{"formula": "amorphous mixed oxide of indium, gallium and zinc in the atomic proportions 4:2:3", "case": "In atom (bonded to 5 O; to 6 O without the defect; 2.16 Å from the defect) at an O vacancy with one H 3.5 Å away (charge -1; as H on metal; the missing O was bonded to 3 In and 1 Zn; the metals nearest to the vacant site are In at 1.9 Å, In at 2.2 Å, In at 2.2 Å, In at 2.4 Å and Zn at 2.9 Å)", "xc": "HSE06 on r2SCAN geometries", "remark": "such values missed their lab check, which had only other elements; a learned potential made the glass; it may ionize in a larger cell; metals trap two of the electrons, and in HSE06 such forms are almost never as stable as charge +1", "QCC C_Q for In-115 [MHz]": -367}
{"formula": "amorphous indium zinc oxide with an atomic In:Zn ratio of 1:2", "case": "In atom (bonded to 6 O; 2.65 Å from the defect) at interstitial H (charge +1; as a hydroxyl; nearest metals Zn at 2.3 Å, Zn at 2.5 Å, In at 2.7 Å, In at 2.7 Å and In at 2.7 Å)", "xc": "HSE06 on r2SCAN geometries", "remark": "such values missed their lab check, which had only other elements; a learned potential made the glass", "QCC C_Q for In-115 [MHz]": -218}
{"formula": "amorphous In-Zn oxide (In:Zn = 1:1)", "case": "In atom (bonded to 6 O; 3.73 Å from the defect) at an O vacancy with one H 2.2 Å away (charge -1; as H on metal; the missing O was bonded to 2 In and 1 Zn; the metals nearest to the vacant site are In at 1.6 Å, In at 1.8 Å, Zn at 2.3 Å, In at 3.2 Å and In at 3.3 Å)", "xc": "HSE06 on r2SCAN geometries", "remark": "such values missed their lab check, which had only other elements; a learned potential made the glass; the structure isn't a minimum in HSE06; it may ionize in a larger cell; metals trap two of the electrons, and in HSE06 such forms are almost never as stable as charge +1", "QCC C_Q for In-115 [MHz]": 249}
{"formula": "amorphous In-Ga oxide (In:Ga = 1:5)", "case": "In atom (bonded to 4 O; to 5 O without the defect; 3.70 Å from the defect) at an O vacancy with two H 4.0 and 5.8 Å away (charge +2; as one H on metal and a hydroxyl; the missing O was bonded to 3 Ga; the metals nearest to the vacant site are Ga at 2.1 Å, Ga at 2.2 Å, Ga at 2.6 Å, Ga at 2.8 Å and Ga at 3.0 Å)", "xc": "r²SCAN", "remark": "such values missed their lab check, which had only other elements; a learned potential made the glass; includes a lasting rearrangement of the glass", "QCC C_Q for In-115 [MHz]": 192, "quadrupolar asymmetry": 0.63}